## MgGa2SnN4 in I-42m, (001) surface, ending in half a plane of Ga over 2 N
r2SCAN results
lowest empty surface level below the bottom of the conduction band: 0.15 eV
directionally averaged tensile surface stress: -2.2 N/m

## wurtzite BeTe in P63mc, (11-20) surface, ending in BeTe over BeTe
r2SCAN results
lowest empty surface level below the bottom of the conduction band: 0.16 eV
directionally averaged tensile surface stress: 0.2 N/m

## β-SeO2 in Pmc21, (110) surface, ending in O over SeO
r²SCAN+rVV10 results
lowest empty surface level below the bottom of the conduction band: 0.17 eV
directionally averaged tensile surface stress: 0.5 N/m

## F6HfTi(01-12) in No. 166, F-terminated, with HfTiF4 beneath
r²SCAN+U results
lowest empty surface level below the bottom of the conduction band: 0.37 eV
directionally averaged tensile surface stress: 0.6 N/m